First-principles data

According to r²SCAN+rVV10, InHgSb2 (R-3m, No. 166) has a net spin moment of 0.00 μ_B/atom.